Computed values

Ra6NpO8 (space group Fm-3m) was studied in r2SCAN+U, where its site moments (Np) equals 2.65 μB.